Computed values

AgCu5Zn4 [P4/mmm], (110) surface, 6.2 Å film by HSE06 hybrid DFT => calculated E_g 0.0 eV
CaLaSe2 [I41/amd, No. 141] by r2SCAN+SOC => electronic DOS in a window of about ±0.4 eV centered on the Fermi energy 0.385 states/eV per atom